Computed values

formula, symmetry, functional, strongest Raman line [cm-1], strongest Raman line percent of area, strongest Raman line efficiency [×10⁻⁹ per cm per sr], total Raman efficiency [×10⁻⁹ per cm per sr], mean electronic permittivity
trigonal Mg3Si2O5(OH)4, P31m, r2SCAN+rVV10 and r2SCAN, 3815, 48, 53, 110, 2.45
orthorhombic Ca2Ga2O5, Ima2, DFT-r2SCAN, 718, 33, 41, 130, 3.62
Lu2(CN2)3, R-3c, DFT-r2SCAN, 362, 23, 240, 1000, 3.63
orthorhombic K2PdO2, Immm, DFT-r2SCAN, 520, 35, 150, 430, 4.03
triclinic Sn(PF6)F, P1, r2SCAN+rVV10 and r2SCAN, 724, 24, 37, 150, 2.51
wurtzite-stannite Li2CdGeS4, -, DFT-r2SCAN, 364, 24, 310, 1300, 4.54
CuAlGeSe4, I-4, DFT-r2SCAN, 182, 44, 16000, 37000, 8.27
hexagonal ordered Ga0.5Al0.5Te, P-6m2, r2SCAN+rVV10 and r2SCAN, 102, 91, 6700, 7400, 7.79
tetragonal ScGeTaO6, P42nm, DFT-r2SCAN, 638, 18, 98, 550, 4.60
Na2PtF6, P321, DFT-r2SCAN, 591, 28, 72, 260, 2.16
LaWBO6, P21, DFT-r2SCAN, 931, 24, 210, 870, 3.77
tetragonal BaLa2PdO5, P4/mbm, DFT-r2SCAN, 167, 35, 220, 630, 5.24
rhombohedral CdGa4As4Se, R3m, DFT-r2SCAN, 261, 35, 3100, 8700, 10.90
rhombohedral Mg2InTaO6, R3, DFT-r2SCAN, 280, 14, 42, 310, 3.96
orthorhombic Ca2MgCrN4, Pmn21, DFT-r2SCAN, 891, 14, 230, 1600, 5.44
benitoite (BaTiSi3O9), -, DFT-r2SCAN, 944, 15, 42, 280, 3.13
tetragonal Zn2SnSiAs4, I-4, DFT-r2SCAN, 193, 24, 4300, 18000, 12.09
cubic SiAs4Se8, F-43m, r2SCAN+rVV10 and r2SCAN, 88, 46, 86000, 190000, 13.03
triclinic TeS, P1, r2SCAN+rVV10 and r2SCAN, 255, 22, 35000, 160000, 11.81
clinopyroxene MgGeO3, C2/c, DFT-r2SCAN, 851, 36, 100, 290, 3.17
monoclinic Ag3HfF7, Cm, DFT-r2SCAN, 81, 20, 42, 200, 2.91
monoclinic Ca2BiScO6, P21/c, DFT-r2SCAN, 674, 60, 1000, 1700, 4.44
Zr2(AsO4)2(SO4), Cc, DFT-r2SCAN, 841, 6, 28, 440, 2.86
monoclinic Zn(IO3)(OH), Cc, r2SCAN+rVV10 and r2SCAN, 801, 23, 380, 1700, 3.34
InGa3N4, Cm, DFT-r2SCAN, 683, 18, 100, 550, 6.02
cubic MgTiRhGa, F-43m, DFT-r2SCAN, 209, 97, 8800, 9000, 21.55
CaBi2ZrO6, R3, DFT-r2SCAN, 75, 29, 1000, 3500, 5.07
rhombohedral NaOCN, R3m, DFT-r2SCAN, 123, 72, 170, 230, 2.14
Li4Al3Ge3O12Br sodalite, -, DFT-r2SCAN, 535, 54, 69, 130, 2.56
hexagonal BiTa7O19, P-6c2, DFT-r2SCAN, 90, 20, 410, 2000, 5.46
rhombohedral Mg2ZnTeO6, R3, DFT-r2SCAN, 706, 68, 410, 600, 3.60
monoclinic Cd2UO5, C2/c, DFT-r2SCAN, 716, 40, 580, 1500, 4.48